According to r2SCAN+rVV10//PBE0-D3(BJ), the gas-phase reaction SiCl3OC(CH3)(CHC(CH3)(O)) → SiCl3OC(CH3)(CHCO) + CH3 (remark: not checked against measurements) has an enthalpy of reaction at 298 K of 351.5 kJ/mol.
At the CCSD(T)//PBE0-D3(BJ) level, the gas-phase reaction In(NEt2) → InH + EtN=CHMe (remark: not checked against measurements) shows an enthalpy of reaction at 298 K of 131.3 kJ/mol.